First-principles data

Calculations on HfZrCr4 in F-43m with DFT (PBEsol) yield a formation energy from the elements of -0.07 eV per atom. With DFT (r2SCAN), we obtain for Pd$_{3}$RhSe$_{4}$ in P2/m a B$_{0}$ of 106 GPa. With r²SCAN+U, we obtain for Co$_{2}$Fe$_{6}$VO$_{8}$(PO$_{4}$)$_{3}$ in P1 a B$_{0}$ of 136 GPa. Calculations on BaPbCr$_{2}$O$_{5}$ in Pca2$_{1}$ with r²SCAN+U yield a max. atomic moment of 2.42 μ_B, a μ$_{0M}$ of 0.00 T and an E(lowest non-FM order) − E(FM) of -25 meV per magnetic atom. With DFT (r2SCAN), we obtain for YNbO3 in P-1 a formation energy from the elements of -3.06 eV per atom. With DFT (r2SCAN), we obtain for CaMn$_{4}$Al$_{8}$ in I4/mmm a formation energy from the elements of -0.29 eV per atom. With DFT (r2SCAN), we obtain for IrMo$_{3}$Te$_{5}$ in P$\bar{1}$ an atomic volume of 28.2 Å^3/atom. With r²SCAN+U, we obtain for CuAuCrO$_{5}$ in P2$_{1}$/m a formation energy from the elements of -1.02 eV per atom. With DFT (r2SCAN), we obtain for MnRhAuAl$_{2}$ in I4mm a density of 9.29 g/cm3, an energy relative to the most stable decomposition products of 105 meV atom⁻¹, a cohesive energy (E$_{coh}$) of 4.47 eV per atom and a DOS(E$_{F}$) of 0.57 per eV per atom. With DFT (r2SCAN), we obtain for Ga2MoO6 in P2/c a formation energy from the elements of -2.02 eV per atom. With DFT (r2SCAN), we obtain for the (112) surface of HfZn3 in Cmcm a work function φ of 4.34 eV. Calculations on TaBeB in I41md with DFT (r2SCAN) yield an atomic volume of 9.9 Å^3/atom.